Simulation summary

We ran r2SCAN on Sc2MnCuGa4 (Amm2) and found that its shear elastic modulus is 57.1 GPa, its Young modulus is 143 GPa, its Poisson ratio is 0.25, its volumetric mass density is 6.18 g/cc, its bulk modulus is 94.7 GPa and its universal elastic anisotropy (AU) is 0.43.